{"compound": "Y6Mg23Si", "space_group": "#225", "method": "DFT (r2SCAN)", "reflectance (450 nm) [%]": 72, "reflectance (550 nm) [%]": 67, "reflectance (633 nm) [%]": 65, "reflectance (650 nm) [%]": 64}
{"compound": "Ni4PdAu", "space_group": "#216", "method": "DFT (r2SCAN)", "reflectance (450 nm) [%]": 60, "reflectance (550 nm) [%]": 62, "reflectance (633 nm) [%]": 62, "reflectance (650 nm) [%]": 62}